PET-OMat-S (machine-learned potential) gives Li$_{3}$Hg$_{2}$In$_{3}$Se$_{8}$ (No. 81) a volume of 28.0 Å³ per atom.
mBEEF gives monoclinic Cs₂SrSnGeSe₄ (Cm, no. 8) a calculated band gap of 1.17 eV.
r2SCAN gives K$_{2}$Au$_{4}$AsP (No. 1) a hole mass (harmonic mean over directions) of 0.191 m_e.
HLE17 predicts that Sb$_{2}$Al$_{3}$PAs$_{4}$ (No. 44) has a density of states within about 0.2 eV of the Fermi level of 0.251 states/eV per atom.
PET-OMat-S (machine-learned potential) gives Hg$_{2}$Zn$_{4}$SeTe$_{5}$ (No. 156) a lowest optical phonon at the zone centre (negative if imaginary) of 17.58 cm⁻¹.
PBEsol predicts that Co$_{3}$Ag$_{2}$Cu$_{2}$ (No. 12) has a magnetic moment of 0.68 μB per atom.
HSE06 gives LaSbO$_{4}$ (No. 88) a formation energy of -2.43 eV per atom.
PBEsol gives Co$_{5}$PtCu (No. 107) a magnetic moment of 1.22 μB per atom.
HSE06 predicts that Cd$_{2}$Hg$_{2}$ZnSe$_{5}$ (No. 119) has a volume of 28.0 Å³ per atom.
r2SCAN predicts that Pd$_{6}$HfGe$_{4}$ (No. 187) has a density of states within about 0.4 eV of the Fermi level of 0.333 states/eV per atom.
TM predicts that ZrPt$_{2}$Se$_{6}$ (No. 12) ((001) biaxial strain, ε = +2.4%) has a hole mass (harmonic mean over directions) of 0.522 m_e.
vdW-DF-cx gives Sc3Tl (Pm-3m) a bulk modulus of 67 GPa.